{"compound": "GeH4(ads) on clean W(110)", "system": "coverage 0.88 per nm², reacted: split into GeH (on W) and 3 × H (on W), 3 Ge-H bonds opened", "method": "r2SCAN+rVV10", "nonlocal correlation contribution to the adsorption energy (dispersion) [eV]": -0.35}
{"compound": "SiF2 adsorbed on bare anatase TiO2(101)", "system": "coverage 0.86 per nm², intact", "method": "r2SCAN+rVV10", "remark": "the gap nearly closes, so it's sensitive to the cell and method", "nonlocal correlation contribution to the adsorption energy (dispersion) [eV]": -0.24, "ΔZPE_ads [eV]": 0.12, "highest adsorbate harmonic frequency [cm⁻¹]": 958}
{"compound": "HBr on clean Si(100)-p(2×2) with buckled dimers", "system": "coverage 0.85 per nm², reacted: split into Br (on Si) and H (on Si), 1 Br-H bond opened", "method": "r2SCAN+rVV10", "nonlocal correlation contribution to the adsorption energy (dispersion) [eV]": -0.12}
{"compound": "H2 on θ = 0.25 ML O (fcc hollows, 2×2) on Ir(111)", "system": "coverage 0.98 per nm², reacted: split into 2 × H (on Ir), 1 H-H bond opened", "method": "r2SCAN+rVV10", "nonlocal correlation contribution to the adsorption energy (dispersion) [eV]": -0.09}